First-principles data

- gas-phase reaction HfF3I + HI → HfF2I2 + HF: ωB97X-D3(BJ) Hf-F distance (reacting bond in the first reactant) 1.89 Å, Hf-F Mayer bond order (reacting bond in the first reactant) 1.01, Hirshfeld charge on the Hf in the first reactant 0.89 e, H-I distance (reacting bond in the second reactant) 1.61 Å, H-I Mayer bond order (reacting bond in the second reactant) 0.99
- entrance-channel complex of the gas-phase Hf(C2H5)2F2 + Zn(C2H5)2 → Hf(C2H5)3F + Zn(C2H5)F exchange reaction, spin singlet: ωB97X-D3(BJ) Hf-F distance (bond that the reaction breaks) 1.97 Å, Hf-F Mayer bond order (bond that the reaction breaks) 0.81, Zn-C distance (bond that the reaction breaks) 2.01 Å, Zn-C Mayer bond order (bond that the reaction breaks) 0.80, Hf-C distance (bond that the reaction forms) 2.66 Å, Hf-C Mayer bond order (bond that the reaction forms) 0.21